Crystal	Space group	Theory	Remark	Energy of mixing from Mn3AlC and Sc3AlC in the Pm-3m structure [meV/atom]
Sc5MnAl2C2	I4/mmm	MACE-MPA-0 (machine-learned potential)	doubtful: the cell and its end members may not have kept one structure	57.22